P63/mmc NbSe2(0001) on Fm-3m Pt(111) was studied in r2SCAN+rVV10, where its work of separation equals 1.57 J/m², its shortest distance across equals 2.39 Å and its contact potential equals -0.0363 eV.